DFT results

[PBEsol+DMFT] Cs3VO2S2 (Imm2): largest lasting moment of a d shell in the paramagnet = 0.044 μB, largest instantaneous moment of a d shell = 1.574 μB
[PBEsol+DMFT] TaNiCuAl (F-43m, cubic), lattice fixed to that of TaIrCuAl: largest lasting moment of a d shell in the paramagnet = 0.042 μB, largest instantaneous moment of a d shell = 1.025 μB, mass enhancement of the quasiparticles = 1.109
[PBEsol+DMFT] ordered VW0.5Mo0.5 (Fm-3m, cubic): largest lasting moment of a d shell in the paramagnet = 0.081 μB, largest instantaneous moment of a d shell = 1.794 μB, mass enhancement of the quasiparticles = 1.132
[PBEsol+DMFT] HfVSe2Te2 (P-6m2, hexagonal): largest lasting moment of a d shell in the paramagnet = 0.959 μB, largest instantaneous moment of a d shell = 2.036 μB, mass enhancement of the quasiparticles = 1.738